DFT results

Q: What does r2SCAN, against HSE06's band edges give for As_i in sinoite (Si2ON2)?
A: The donor level below the CBM is 3.29 eV, the defect acceptor level above the valence band edge is 3.97 eV and the energy separation between the deepest defect level and the nearest band edge is 3.29 eV.

Task: estimate the r²SCAN result for FeAlB (#63).
Answer: average volume per atom 10 A^3/atom

Task: estimate the r²SCAN result for cubic perovskite BaPuO3.
Answer: magnetic moment per atom 0.0 μ_B/atom

Q: What does DD-r2SCANH with spin-orbit coupling give for zincblende ZnS (#216)?
A: The theoretical energy gap is 4.0 eV.
Experiment gives it a band gap of 3.84 eV (β, zincblende).

Task: estimate the HSE result for Na3AuGe4 (#59).
Answer: theoretical direct gap E_g^dir 0.51 eV

Q: What does r2SCAN+rVV10 give for CuCd2GaTe4 (I-42m)?
A: The electron effective mass in the lightest direction is 0.09 mₑ, the largest principal value of the conduction-band effective mass tensor is 0.11 mₑ, the energy of the next band above the CBM at the same k-point, relative to the CBM is 1.50 eV, the smallest vertical gap to the next band up among states near the conduction band edge is 1.38 eV, the energy separation between the CBM and the opposite-spin conduction band edge is 0.00 eV and the minimum eigenvalue of the hole effective-mass tensor is 0.61 mₑ.

Task: estimate the r²SCAN result for SrNdMgTaO6 (#7).
Answer: average volume per atom 13 A^3/atom

Task: estimate the r2SCAN+rVV10 result for Mg23Zn8ReTe32 (#111).
Answer: incompressibility 42 GPa

Task: estimate the r²SCAN result for Zr2BN (R-3m).
Answer: magnetic moment per atom 0.0 μ_B/atom

Task: estimate the r²SCAN result for the ordered Hf0.75Ti0.25SnO3(110) surface (#6) (remark: perhaps lowered by a distortion).
Answer: surface formation energy 0.9 J m⁻²

Q: What does band alignment in G0W0 (on r2SCAN's bands) give for the ZnPdF6(01-12) surface (#148)?
A: The depth of the G0W0 conduction band minimum below the vacuum level at the most stable surface is 6.56 eV.

Task: estimate the r2SCAN+rVV10 result for Sc4C2S (#166).
Answer: average surface energy γ_avg of the Wulff particle 1.25 J m⁻², flatness of the Wulff construction 1.287, elongation of the equilibrium morphology 1 and formation energy at a particle size of 5 nm -0.980 eV/atom

Task: estimate the r²SCAN result for Hf2Pd3Zn (#99).
Answer: average volume per atom 17 A^3/atom

Task: estimate the revTPSS result for Hf5Ge4 (#62).
Answer: magnetic moment per atom 0.0 μ_B/atom

Task: estimate the HSE result for Pb15CrS48 (#8).
Answer: theoretical direct gap E_g^dir 1.16 eV

Q: What does r2SCAN+rVV10 give for CaNi2Zn3 (P6/mmm)?
A: The average surface energy γ_avg of the Wulff particle is 1.505 J m⁻², the relative area of the most exposed facet family in the Wulff construction is 40 %, the flatness of the Wulff construction is 1, the elongation of the equilibrium morphology is 1.23, the sphericity of the equilibrium crystal shape is 0.96 and the formation energy at a particle size of 5 nm is -0.103 eV/atom.